First-principles data

[r²SCAN+SOC] intermetallic PdAgZnIn (space group F-43m): DOS within ~0.2 eV of E_F = 0.269 states/eV per atom, mean carrier speed at the Fermi energy = 13.05 10⁵ m/s
[PET-MAD-S 1.6 (machine-learned potential)] strontium lanthanum nitride (Sr5LaN4) (space group C2/m), +0.5% isotropic strain within the (100) plane: V/N = 23.9 Å^3/atom
[AM05] intermetallic RuIr4Ni5 (space group P3m1): DOS within ~0.2 eV of E_F = 1.557 states/eV per atom, spin polarization near the Fermi level = -27.01 %, highest spin moment of any atom = 0.646 μB
[HSE06+D3(BJ)] GeH3BCl5NSi (space group P21/m): effective mass of electrons = 2.40 mₑ
[EV93] strontium lead arsenide (SrPb2As2) (space group P-3m1), in the SrCa2As2 lattice (remark: doubtful: so small a gap may close between the k-points): computed band-gap energy = 0.02 eV
[DFT (PBEsol)] intermetallic FeNi5Al2 (space group I4/mmm): magnetic moment = 0.48 Bohr magnetons per atom
[DFT (r2SCAN)] IrIn2BiO8 (space group Cmmm), +0.8% biaxial strain in the (001) plane: cell parameter a = 6.800 Å, lattice parameter b = 6.983 Å, unit cell dimension c = 6.525 Å, ρ_calc = 8.135 g/cm^3, average nearest-neighbor distance = 2.021 Å, shortest center-to-vertex distance in the In coordination polyhedron = 2.123 Å
[r²SCAN+D3(BJ)] HfSnS2Te2 (space group P-3m1), -1% biaxial strain in the (0001) plane: ε_⊥ (normal to the (0001) plane) = 0.699 %
[DFT (r2SCAN)] Sn6Ge5Si5 (space group P3m1), +2% biaxial strain in the (0001) plane, other dimensions held: average nearest-neighbor distance = 2.559 Å, shortest center-to-vertex distance in the Si coordination polyhedron = 2.388 Å, longest Si bond length in the first coordination shell = 2.640 Å
[hybrid DFT (HSE06)] ordered Ta0.5Nb0.5Rh3 (space group P4/mmm), -1.5% isotropic strain within the (001) plane: computed band-gap energy = 0.00 eV
[DFT (PBEsol)] magnesium tin lead telluride (MgSn2PbTe4) (space group P2/m): compression modulus = 46 GPa
[AM05] Ti6C5N (space group C2/m): DOS within ~0.4 eV of E_F = 0.207 states/eV per atom
[HSE06@PBE] thallium tin fluoride (Tl2SnF6) (space group Fm-3m): computed band-gap energy = 5.57 eV
[PET-OMat-S (machine-learned potential)] PdAuSn4 (space group P4/mmm): E_f = -0.25 eV/atom
[DFT (r2SCAN)] scandium bismuth nitride (Sc3BiN) (space group Pm-3m): DOS within ~0.2 eV of E_F = 0.795 states/eV per atom, Voigt–Reuss–Hill shear modulus = 50.98 GPa, Hill-averaged Young's modulus = 132.1 GPa, C11 = 171.4 GPa, C12 = 75.49 GPa, C44 = 53.11 GPa
[PET-OMat-S (machine-learned potential)] La5Ag4Sn (space group P4/mmm), +3.38% shear strain between [110] and [001]: E(ε) − E(0) = 2.018 meV per atom, tangential stress = 0.665 GPa
[HSE12] intermetallic Zr8W (space group I4/mmm), +0.5% isotropic strain within the (001) plane: computed band-gap energy = 0.00 eV
[r²SCAN+D3(BJ)] intermetallic AgIn5 (space group I4/mcm) (remark: doubtful): DOS within ~0.4 eV of E_F = 0.343 states/eV per atom
[hybrid DFT (HSE06)] RbBaCl3 (space group R-3): computed band-gap energy = 6.51 eV
[DFT (PBEsol)] tin telluride (SnTe2) (space group Pa-3), +3% isotropic strain within the (111) plane (remark: doubtful): DOS within ~0.4 eV of E_F = 0.528 states/eV per atom
[MACE-MPA-0 (machine-learned potential)] tin lead zinc selenide (Sn4PbZnSe6) (space group C2/m): E_f = -0.43 eV/atom
[MACE-MPA-0 (machine-learned potential)] SrCa7Ni4 (space group P1), +4.5% biaxial strain in the (100) plane: E(ε) − E(0) = 13.37 meV per atom, mean in-plane stress σ_∥ (positive = tensile) = 1.470 GPa
[hybrid DFT (HSE06)] WRu2Pt (space group Amm2), -2% biaxial strain in the (001) plane: computed band-gap energy = 0.00 eV
[r²SCAN+rVV10] tin sulfide (SnS) (space group P21/m): hole effective mass (harmonic mean over directions) = 0.163 mₑ [measured: SnS (orthorhombic, Pnma): hole mass = 0.95 m_e (density-of-states)]
[hybrid DFT (HSE06)] KZn4As3 (space group P4/mmm): computed minimum direct band gap = 0.771 eV
[DFT (PBEsol)] Mo8Co (space group I4/mmm): DOS within ~0.2 eV of E_F = 0.886 states/eV per atom, spin polarization near the Fermi level = 0.82 %, Voigt–Reuss–Hill shear modulus = 108.8 GPa, Hill-averaged Young's modulus = 287.4 GPa, C11 = 413.0 GPa, C12 = 194.9 GPa
[DFT (r2SCAN)] Sn3C2 (space group I-4m2) (remark: doubtful: it includes the strain energy of another functional's geometry): E_f = 1.01 eV/atom
[DFT (PBEsol)] UCoP2 (space group P4/nmm), +1% uniaxial strain along [001]: V/N = 15.1 Å^3/atom
[rev-vdW-DF2] In2S2Se (space group R-3m), in the Sb2S2Se lattice: C33 = 10.82 GPa, C44 = 9.14 GPa, ν_H = 0.185
[DFT (r2SCAN)] iridium bismuth sulfide (IrBiS) (space group P213), under uniaxial strain of -1.2% in the [001] direction: E(ε) − E(0) = 2.193 meV per atom, longitudinal stress in uniaxial tension (+) or compression (−) = -3.005 GPa
[hybrid DFT (HSE06)] intermetallic UCd (space group P4/mmm) (remark: doubtful: it relaxed to a cell whose proportions differ from the given one's by over 8%): E_f = 0.03 eV/atom
[DFT (r2SCAN)] SnSi7C8 (space group R3m): hole effective mass (harmonic mean over directions) = 0.605 mₑ